## α-cristobalite SiO2(101) at a hydroxyl coverage of 4.9 nm⁻² (one OH per silanol Si), reaction O-SnI3* + H2O → O-SnI2(OH)* + HI (co-reactant's ligand exchange; following O-H* + SnI4 → O-SnI3* + HI; the grafted Sn is bonded to one O of the surface), simulation box cross-sectional area: 1.63 nm2
transition-state theory on rev-vdW-DF2//r²SCAN+rVV10 results
remark: r2SCAN+rVV10 missed its lab check on barriers; the products lie above the transition state; the saddle may be that of another motion
base-10 log of the elementary-step rate constant, in s⁻¹, from the adsorbed initial state at 300 °C: 3.3
base-10 log of the elementary-step rate constant, in s⁻¹, from the adsorbed initial state at 400 °C: 4.5